crystal & symmetry & functional & result \\
\hline
Co2FeCr & P4/mmm & DFT (r2SCAN) & mean Cr spin magnetic moment including the spin polarization it induces 3.17 Bohr magnetons; mean Fe spin magnetic moment including the spin polarization it induces 2.55 Bohr magnetons; mean Co spin magnetic moment including the spin polarization it induces 1.22 Bohr magnetons \\
EuLa2S4 & I-42d & r2SCAN+U & mean Eu spin magnetic moment including the spin polarization it induces 6.97 Bohr magnetons \\